First-principles data

Q: What does r2SCAN give for an O vacancy with added H and F near the interface of amorphous HfO2 on amorphous InGa3Zn2O8 (0.7 Å into the amorphous InGa3Zn2O8 from interface 1) (remark: one site in one model; the passivant doesn't stay bonded at the defect; not checked against measurements)?
A: The binding energy (positive if bound) relative to a free H atom and a free F atom (charge 0 before and after) is 7.21 eV.

Task: estimate the HSE06 result for a V_O + H + F complex near the a-HfO<sub>2</sub>/a-InGaZn<sub>4</sub>O<sub>7</sub> interface (in the amorphous HfO<sub>2</sub>, 0.2 Å away from interface 1) (remark: one site in one model; not checked against measurements).
Answer: binding energy (positive if bound) relative to a free H atom and a free F atom (charge 0 before and after) 8.47 eV

Q: What does HSE06 give for a V_O + H + F complex near the a-Al<sub>2</sub>O<sub>3</sub>/a-InGaZnO<sub>4</sub> interface (in the amorphous InGaZnO<sub>4</sub>, 1.5 Å away from interface 1) (remark: one site in one model; a nearby site is lower; a lower state of another sort isn't counted; a lower structure may be missing; not checked against measurements)?
A: The binding energy (positive if bound) relative to a free H atom and a free F atom (charge +2 before and after) is 8.40 eV, the binding energy (positive if bound) relative to a free H atom and a free F atom (Fermi level at the VBM of amorphous InGaZnO4) is 8.40 eV, the binding energy (positive if bound) relative to a free H atom and a free F atom (Fermi level at mid-gap of amorphous InGaZnO4) is 8.40 eV and the binding energy (positive if bound) relative to a free H atom and a free F atom (Fermi level at the CBM of amorphous InGaZnO4) is 8.40 eV.

Task: estimate the r2SCAN result for a V_O + H + F complex near the a-Al<sub>2</sub>O<sub>3</sub>/a-InGaZn<sub>4</sub>O<sub>7</sub> interface (in the amorphous Al<sub>2</sub>O<sub>3</sub>, 0.2 Å away from interface 1) (remark: one site in one model; a nearby site is lower; a lower state of another sort isn't counted; not checked against measurements).
Answer: binding energy (positive if bound) relative to a free H atom and a free F atom (charge +1 before and after) 6.45 eV

Task: estimate the HSE06 result for an O vacancy with added H and F near the interface of amorphous Al2O3 on bixbyite In2O3(001) (in the amorphous Al<sub>2</sub>O<sub>3</sub>, 0.1 Å away from interface 1) (remark: one site in one model; a nearby site is lower; a lower state of another sort isn't counted; a lower structure may be missing; not checked against measurements).
Answer: binding energy (positive if bound) relative to a free H atom and a free F atom (charge +2 before and after) 8.09 eV, binding energy (positive if bound) relative to a free H atom and a free F atom (Fermi level at the VBM of bixbyite In2O3) 8.09 eV, binding energy (positive if bound) relative to a free H atom and a free F atom (Fermi level at mid-gap of bixbyite In2O3) 8.09 eV and binding energy (positive if bound) relative to a free H atom and a free F atom (Fermi level at the CBM of bixbyite In2O3) 8.09 eV

Q: What does HISS give for an O vacancy with added H and F near the interface of amorphous SiO2 on amorphous InGaZnO4 (model 2) (0.5 Å into the amorphous InGaZnO4 from interface 1) (remark: one site in one model; includes a wider rearrangement of the stack; not checked against measurements)?
A: The binding energy (positive if bound) relative to a free H atom and a free F atom (Fermi level at the CBM of amorphous InGaZnO4) is 8.08 eV.

Q: What does r2SCAN give for a V_O + H + F complex near the a-HfO<sub>2</sub>/a-In<sub>2</sub>O<sub>3</sub> interface (in the amorphous In<sub>2</sub>O<sub>3</sub>, 0.6 Å away from interface 1) (remark: one site in one model; a lower structure may be missing; its depth differs with its charge; not checked against measurements)?
A: The binding energy (positive if bound) relative to a free H atom and a free F atom (charge +2 before and after) is 8.21 eV, the binding energy (positive if bound) relative to a free H atom and a free F atom (Fermi level at the VBM of amorphous In2O3) is 8.21 eV, the binding energy (positive if bound) relative to a free H atom and a free F atom (Fermi level at mid-gap of amorphous In2O3) is 8.21 eV and the binding energy (positive if bound) relative to a free H atom and a free F atom (Fermi level at the CBM of amorphous In2O3) is 8.21 eV.